We ran GGA-PBEsol on magnesium incorporated on the sodium sublattice (Mg_Na) (site 1 of 3) in TiNa4P2O9 [Cmme] (1 out of 8) and found that its lattice constant a is 7.039 Å, its lattice constant b is 15.53 Å, its lattice constant c is 7.461 Å, its mean distance from the doped site to its 4 nearest neighbours is 2.106 Å and its change in volume per atom is -1.965 %. We ran MACE-MPA-0 (machine-learned potential) on the niobium tungsten chromium nitride NbWCr2N2 [P4/nmm] (remark: without LO-TO splitting) and found that its highest zone-center phonon is 560 cm⁻¹. We ran GGA-PBEsol on phosphorus incorporated on the carbon sublattice (P_C) (next to 3 Nb and 3 Ta) in tantalum niobium carbide Ta2NbC3 [P-3m1] (1 out of 12) and found that its substitution energy is 1.58 eV. We ran GLLB-SC on a nanosheet of aluminum selenide AlSe [C2/m] (1-layer slab) and found that its electron effective mass is 0.37 electron masses. When the (11-20) surface of NiCoO2 [R-3m] (4.2 Å film) is calculated with GGA-PBE, the work function is 4.48 eV. When a neutral nitrogen-site vacancy (V_N) (next to 3 Al and 1 Sc) in scandium aluminum nitride ScAlN2 [Pmn21] (32 atoms per supercell) is calculated with HSE, the calculated widest gap near the Fermi level is 1.279 eV, the calculated gap between filled and empty levels is 0.724 eV, the net spin moment of the cell is 1 μB and the largest spin moment on one atom is 0.110 μB. We ran PET-MAD-S 1.6+D3(BJ) (machine-learned potential) on a nanosheet of thallium gallium sulfide TlGaS2 [P3m1] (1-layer slab) and found that its formation energy is -0.45 eV per atom. When Ag2P2Te3S3 [Cm] is calculated with PBE+D3(BJ) (remark: doubtful: it includes the strain energy of another functional's geometry), the formation energy is 0.03 eV per atom.